| Compound | Space group | Theory | Result |
|---|---|---|---|
| ordered LiTe0.5S1.5 | P21/c | r²SCAN+rVV10 | density 3.28 g/cm³; energy above competing phases -55 meV/atom; cohesive energy 3.29 eV/atom |
| AsTeS2 | P1 | vdW-DF-cx | density 4.09 g/cm³; energy above competing phases 87 meV/atom |